Calculated properties

trigonal ordered Cd0.875Hg0.125Se (space group #156) by r2SCAN meta-GGA -> lattice constant a 4.345 Å, lattice parameter c 28.34 Å
delafossite RhPdO2 (10-10) surface, 4.4 Å film by DFT (PBEsol) -> surface energy 1.18 J/m2
monoclinic Cu6Zn6In (space group #12) by HSE03 -> electronic density of states near the Fermi level (within about 0.4 eV) 0.174 states/eV per atom
Ag2CuInS4 (space group I-4), (100) surface, 8.4 Å film by r2SCAN meta-GGA -> avg. NN distance rNN 2.302 Å, distance between the top and bottom atomic planes of the slab 9.053 Å, shortest interatomic distance d_min 2.074 Å